Simulation summary

According to SevenNet-l3i5 (machine-learned potential), substitutional mercury on the aluminum site (site 1 of 2) in D022 tantalum trialuminide (space group I4/mmm) (site fraction 1/27) has a substitution energy E$_{sub}$ of 1.44 eV.
At the DFT (LDA) level, a neutral Se vacancy (next to 1 Mo and 2 V) in MoVSe4 (space group Pmma) (24-atom cell) (remark: doubtful) shows a cell spin magnetic moment of 0.006 μB.
According to SevenNet-0+D3(BJ) (machine-learned potential), the (0 1 0) surface of K$_{2}$Ti$_{2}$O$_{5}$ (potassium dititanate) (space group C2/m) (d$_{slab}$ = 3.8 Å) has a surface energy γ of 0.68 J/m2.
At the DFT-HSE06 level, TaNb (space group R-3m) shows a calculated band gap of 0.00 eV.
At the DFT-HSE06 level, the (11-20) surface of FrLuS$_{2}$ (space group R-3m) (d$_{slab}$ = 6.0 Å) shows a CBM depth below vacuum of 1.77 eV.
According to DFT-HSE06, substitutional lanthanum on the barium site (14-fold site) in Ba$_{3}$Ga$_{2}$Al$_{3}$ (space group P6$_{3}$/mmc) (site fraction 1/12) (remark: doubtful: it includes the strain energy of another functional's geometry) has a substitution energy E$_{sub}$ of -0.69 eV.
At the DFT-r2SCAN level, Hf$_{4}$Zr$_{3}$CN$_{6}$ (space group Cm) shows a unit-cell edge length a of 5.595 Å, a b-axis length of 3.231 Å and a c lattice constant of 18.59 Å.
According to AM05, ZrRu2SiGe (space group I4mm) (remark: doubtful: it includes the strain energy of another functional's geometry) has a formation energy referenced to the I4/mmm phases of ZrRu$_{2}$Si$_{2}$ and ZrRu$_{2}$Ge$_{2}$ of -6.571 meV per atom.